Simulation summary

NbGaBa2O6 (P4/mmm) was studied in DD-RSH-CAM, where its calculated band gap equals 3.08 eV.

Ni5Hf (Cmmm) was studied in HSE06, where its calculated band gap equals 0.00 eV.

C14H18Br2At2N2 (P-1) (at p = 1.5 GPa) was studied in HSE06, where its calculated band gap equals 3.44 eV.

Within HSE06, antiperovskite CuCo3N is found to have a calculated band gap of 0.00 eV.